Computed values

C on Al's site next to Y on Al's site in α-Al2O3 (R-3c) (charge 0, spin 1/2, about C1 symmetry, nucleus: O with 4 Al at 1.84 to 1.97 Å, 2.54 Å from the atom with the most spin) was studied in r²SCAN on HSE06 geometries, where its ¹⁷O quadrupolar coupling constant C<sub>Q</sub> equals 2.75 MHz and its ∫(ρ↑ − ρ↓) dV over the atom's Voronoi cell equals 0.018 electrons.

Within r²SCAN on HSE06 geometries, a Tc atom occupying a Hf lattice site in monoclinic HfO<sub>2</sub> (charge +2, spin 1/2, about C1 symmetry, nucleus: O with 1 Tc at 1.82 Å and 2 Hf at 2.24 to 2.25 Å, 1.82 Å from the atom with the most spin) is found to have a ¹⁷O quadrupolar coupling constant C<sub>Q</sub> of 4.89 MHz and a ∫(ρ↑ − ρ↓) dV over the atom's Voronoi cell of 0.033 electrons.